Simulation summary

With DFT-PBEsol, we obtain for ZnCdSn3O8 (space group No. 8) (remark: doubtful: the cell and its end members may not have kept one structure) an energy of mixing ΔE_mix (reference states: Cd2Sn3O8 and Zn2Sn3O8, both in space group C2/m) of 7.128 meV per atom.